Simulation summary

Hf2ZrSnN [Cmcm, orthorhombic]
functional: r²SCAN
magnitude of e²qQ/h at the Zr site: 56.1 MHz
highest zero-field quadrupole resonance frequency of the Zr nuclei: 16.8 MHz
main component V_zz of the EFG tensor at Sn: 12.9 ×10²¹ V/m²
asymmetry parameter η of the Sn EFG tensor: 0.33
main component V_zz of the EFG tensor at N: -0.88 ×10²¹ V/m²
asymmetry parameter η of the N EFG tensor: 0.93

Hf3CuN [Cmcm, orthorhombic]
functional: r²SCAN
magnitude of e²qQ/h at the N site: 0.142 MHz
highest zero-field quadrupole resonance frequency of the N nuclei: 0.133 MHz

Y3GeS2 [P-3m1]
functional: r²SCAN
magnitude of e²qQ/h at the S site: 2.09 MHz
highest zero-field quadrupole resonance frequency of the S nuclei: 1.04 MHz

C30H18CuN2O8Re2S10 [P-1, triclinic]
functional: r2SCAN+rVV10
magnitude of e²qQ/h at the Cu site: 64.9 MHz
highest zero-field quadrupole resonance frequency of the Cu nuclei: 32.8 MHz
main component V_zz of the EFG tensor at Re: 11.1 ×10²¹ V/m²
asymmetry parameter η of the Re EFG tensor: 0.38
magnitude of e²qQ/h at the Re site: 520 MHz
highest zero-field quadrupole resonance frequency of the Re nuclei: 152 MHz